Calculated properties

Al6Pd5 in No. 12, neutral Pd on the Al site (Pd_Al) (13-fold site), supercell size: 33 atoms by DFT-HSE06 → average DOS within approximately ±0.4 eV of the Fermi level 0.289 states/eV per atom
Zn3Cd2MgTe6 in No. 25, neutral vacancy on the Zn sublattice (V_Zn) (site 3 of 3), supercell size: 24 atoms by DFT-HSE06 (remark: doubtful: the moment doesn't fit the electron count, so bands are partly filled on this k-mesh) → calculated widest band gap in the vicinity of the Fermi level 1.562 eV, calculated electronic gap between occupied and empty levels 0.000 eV, M_tot per cell 1.25 Bohr magnetons, maximum atom-resolved spin moment 0.246 Bohr magnetons
h-W2N3, As on the N site (As_N) (3-fold site), 1/24 substitution by DFT (LDA) (remark: doubtful: it includes the strain energy of another functional's geometry) → substitution energy -0.44 eV
GaZn2LaGe in No. 67, Ni on the Ge site (Ni_Ge), 1/6 substitution by DFT-r2SCAN → substitution energy 0.59 eV
InAg2Y3 in No. 123, (101) facet, slab thickness = 6.8 Å by DFT (LDA) → average DOS within approximately ±0.2 eV of the Fermi level 1.002 states/eV per atom
MnBa2O4 in No. 139, Cs on the Ba site (Cs_Ba), 1/10 substitution by DFT-HSE06 (remark: not the ground state) → substitution energy 5.77 eV
LuNa3Cl6 in No. 148, (10-10) facet, slab thickness = 8.1 Å by DFT-HSE06 → conduction band minimum below the vacuum level 1.90 eV
Al2CuTi in No. 166, (11-20) facet, slab thickness = 4.2 Å by DFT-r2SCAN → mean NN distance 2.560 Å, film thickness measured between the outermost atomic centers 2.809 Å, shortest nearest-neighbor distance 2.431 Å
Ge6SSe4Te in No. 156, neutral S on the Se site (S_Se) (site 1 of 4), supercell size: 36 atoms, reference: pure elements by DFT-r2SCAN → defect formation enthalpy ΔHf 0.02 eV
Y8GeTe3Se3 in No. 166 by DFT-r2SCAN → unit-cell edge length a 8.313 Å, length of lattice vector c 20.95 Å
AlAg5 in No. 59, neutral vacancy on the Ag sublattice (V_Ag) (site 2 of 3), supercell size: 24 atoms by DFT-r2SCAN → average outward displacement of the defect's nearest neighbors -0.040 Å, greatest distance moved by any host atom 0.114 Å
Sr10Si10O in No. 12, Ca on the Sr site (Ca_Sr) (14-fold site), 1/20 substitution by rev-vdW-DF2 → average DOS within approximately ±0.4 eV of the Fermi level 0.319 states/eV per atom
La2Mg3Ba in No. 123, (110) facet, slab thickness = 11.3 Å by DFT-r2SCAN → E_surf 0.66 J m⁻²
AlPt2Mn in No. 123 by DFT-PBEsol (remark: not the ground state) → lowest optical-branch frequency at the BZ center (negative for an imaginary mode) 73.55 cm-1
K2ThF6 in P-62m, Ba substituting for K, 1 in 12 by DFT-HSE06 (remark: doubtful: the moment doesn't fit the electron count, so bands are partly filled on this k-mesh) → calculated widest band gap in the vicinity of the Fermi level 8.661 eV, calculated electronic gap between occupied and empty levels 0.000 eV, M_tot per cell 0.750 Bohr magnetons, maximum atom-resolved spin moment 0.066 Bohr magnetons
Bi5SbTe9 in P3m1, neutral Bi vacancy (site 1 of 5), 45-atom cell by r2SCAN+D3(BJ) → average outward displacement of the defect's nearest neighbors -0.048 Å, greatest distance moved by any host atom 0.344 Å
ordered ReS1.5Se0.5 in No. 2, freestanding sheet, 2 layers thick by rev-vdW-DF2 → conduction band minimum below the vacuum level 4.63 eV
YScSb in P4/nmm, (100) surface, 6.4 Å film by r2SCAN+SOC → workfunction 3.51 eV
InSn2Se4 in I-42d, (110) surface, 7.0 Å film by MS-B86bl (remark: doubtful: it includes the strain energy of another functional's geometry) → E_surf 0.20 J m⁻²
SbSeI in No. 14, Br on the I site (Br_I), 1/12 substitution by vdW-DF2 → calculated widest band gap in the vicinity of the Fermi level 1.295 eV, calculated electronic gap between occupied and empty levels 1.295 eV [experiment: undoped SbSeI (Pnma): band gap = 1.7 eV (single crystal, indirect)]
CuTbGe in No. 186, (11-20) facet, slab thickness = 4.2 Å by DFT-PBEsol → workfunction 3.80 eV
Rb2GeCl4Br2 in No. 139, Se on the Cl site (Se_Cl), 1/16 substitution by DFT (LDA) → substitution energy 2.71 eV
ordered GaTeBr0.5I0.5 in No. 8, neutral He interstitial (He_i), supercell size: 36 atoms by r2SCAN+D3(BJ) → greatest distance moved by any host atom 0.114 Å
InCdAsS in No. 160, Zn on the Cd site (Zn_Cd), 1/7 substitution by r2SCAN+rVV10 → substitution energy -0.07 eV
Co5Ge3 in No. 193, (10-11) facet, slab thickness = 9.3 Å by DFT-HSE06 (remark: doubtful: it includes the strain energy of another functional's geometry) → E_surf 0.97 J m⁻²
A15 Mo3Sn in Pm-3n, Au substituting for Mo, 1 in 24 by rev-vdW-DF2 → average DOS within approximately ±0.4 eV of the Fermi level 0.615 states/eV per atom
IrMgP in No. 62, Al on the Mg site (Al_Mg), 1/8 substitution by DFT-PBEsol → substitution energy 0.94 eV
Cd4S3Te in P-4m2, neutral Cd vacancy (next to 2 S and 2 Te), 32-atom cell by DFT-r2SCAN (remark: doubtful: the moment doesn't fit the electron count, so bands are partly filled on this k-mesh) → M_tot per cell 0.705 Bohr magnetons, maximum atom-resolved spin moment 0.179 Bohr magnetons
cubic NiO, Au on the Ni site (Au_Ni), dopant: Au, 3.7% by r2SCAN+rVV10 (remark: not the ground state) → M_tot per cell 51 Bohr magnetons, maximum atom-resolved spin moment 1.702 Bohr magnetons
KCsTe in No. 129 by DFT-r2SCAN → Voigt–Reuss–Hill shear modulus 5.61 GPa, Hill Young's modulus EH 14.70 GPa, second-order elastic constant C11 21.80 GPa, second-order elastic constant C12 5.39 GPa, second-order elastic constant C13 10.48 GPa, second-order elastic constant C33 20.90 GPa
SrMo4W2S8 in P-1 by DFT-PBEsol → average DOS within approximately ±0.4 eV of the Fermi level 0.514 states/eV per atom, energy of mixing ΔE_mix (reference states: SrMo6S8 and SrW6S8, both in space group R-3) -5.902 meV per atom
Al3Co5Fe4 in No. 44 by EAM (force field) → Voigt–Reuss–Hill shear modulus 67.71 GPa, Hill Young's modulus EH 179.1 GPa, highest zone-center phonon frequency of the computed cell 358.4 cm-1, energy of mixing ΔE_mix (reference states: Fe3Al and Co3Al, both in space group Fm-3m) -21.27 meV per atom, Hill-averaged Poisson ratio 0.323, vL (polycrystal) 6.170 km/s